Simulation summary

When an ordered monolayer of the carboxylic acid C7H6O2 (R-COOH → RCOO* + ½ H2, R = phenyl) on bare Al(111) (4.84 molecules per nm², 2 per cell) is calculated with r2SCAN+rVV10 on rev-vdW-DF2 geometries (remark: this kind of calculation missed its lab check; such changes were mostly too negative; a thicker slab binds a little more weakly), the overlayer-induced change in work function ΔW is -1.86 eV.